Simulation summary

amorphous SiBCN with 8% H (modelled as Si28B24N54C8H10), reaction B-C + HBr → B-Br + H-C of one molecule with one B-C bond, at one 1.57 Å bond picked as typical, with the attacked B bonded to 2 N and 1 C, and the leaving C to 2 B and 2 Si at angles of 108°, 113° and 114° to the bond, in the product
functional: r2SCAN+rVV10
remark: the glass is a bond-switching model
distance from the attacked B to the leaving C: 2.82 Å
distance from the attacked B to the molecule's Br: 1.89 Å
distance from the molecule's Br to the transferred H: 2.60 Å
distance from the leaving C to the transferred H: 1.07 Å